Computed values

atomic H adsorbed on Ru(10-15) precovered with 2.2 tmm per nm², 1.35 nm² cell, tmm: trimethylenemethane
functional: rev-vdW-DF2
remark: the layer rearranges into a lower form than its reference; the layer has a lower arrangement that the search missed; the search may have missed a lower arrangement of the layer
minimum adsorbate–surface H–Ru distance: 1.81 Å